Computed values

CaAl2Se2S2 (Cccm)
functional: DFT-HSE06
calculated least direct gap: 4.44 eV

matlockite-type barium chloride fluoride (P4/nmm)
functional: DFT-r2SCAN
calculated band gap: 6.0 eV

Pr4AsS3 (Pm-3m)
functional: r2SCAN+rVV10
density: 6.05 g/cm³
energy above competing phases: 1 meV/atom
states at Fermi level: 0.40 per eV per atom

AgBi5S8 (C2/m), (001) surface
functional: DFT-r2SCAN
remark: may be polar
surface energy: 0.3 J/m²